Calculated properties

## Ba3Sr (Pmm2, No. 25)
PET-OMAD-S (machine-learned potential) results
atomic volume: 57 Å^3/atom

## MgCdGe2As4 (I-4, No. 82), at 1 GPa
PBEsol results
remark: without LO-TO splitting
maximum zone-center phonon frequency (no LO-TO splitting): 298 cm⁻¹